Within DFT-r2SCAN, FePtSb4 (P2/m, monoclinic) is found to have a total magnetic moment per atom of 0.00 Bohr magnetons per atom.
V3Cr4Mn (P4/mmm, tetragonal) was studied in DFT-r2SCAN, where its total magnetic moment per atom equals 0.16 Bohr magnetons per atom.
Ag2Cr3TaS8 (P1, triclinic) was studied in DFT-r2SCAN, where its total magnetic moment per atom equals 0.00 Bohr magnetons per atom.
Within r²SCAN+U, Y2CrRuO7 (Imma, orthorhombic) is found to have a total magnetic moment per atom of 0.00 Bohr magnetons per atom.
Within r²SCAN+U, FeSc2NpO8 (Cmmm, orthorhombic) is found to have a total magnetic moment per atom of 0.00 Bohr magnetons per atom.
Within DFT-r2SCAN, TiMn2Pd8 (C2/m, monoclinic) is found to have a total magnetic moment per atom of 0.00 Bohr magnetons per atom.
Within DFT-r2SCAN, Eu2H2BrCl (P4mm, tetragonal) is found to have a total magnetic moment per atom of 2.33 Bohr magnetons per atom.
Ba2Ca7 (P-31m, trigonal) was studied in DFT-r2SCAN, where its total magnetic moment per atom equals 0.00 Bohr magnetons per atom.
Within DFT-r2SCAN, TiTaFe4 (P-3m1, trigonal) is found to have a total magnetic moment per atom of 1.29 Bohr magnetons per atom.
Within DFT-r2SCAN, K2IrTe3O12 (C2/m, monoclinic) is found to have a total magnetic moment per atom of 0.00 Bohr magnetons per atom.
Within r²SCAN+U, VOF2 (Cc) is found to have a total magnetic moment per atom of 0.08 Bohr magnetons per atom.
Ti3CuIn (C2/m, monoclinic) was studied in DFT-r2SCAN, where its total magnetic moment per atom equals 0.00 Bohr magnetons per atom.
Within DFT-r2SCAN, Sc2Mn12Si7 (P-6, hexagonal) is found to have a total magnetic moment per atom of 0.04 Bohr magnetons per atom.
Within r²SCAN+U, Li6NiF8 (Fm-3m) is found to have a total magnetic moment per atom of 0.00 Bohr magnetons per atom.
CrRh2Zn (Fm-3m) was studied in DFT-r2SCAN, where its total magnetic moment per atom equals 0.00 Bohr magnetons per atom.
In3NpF7 (Cm) was studied in DFT-r2SCAN, where its total magnetic moment per atom equals 0.27 Bohr magnetons per atom.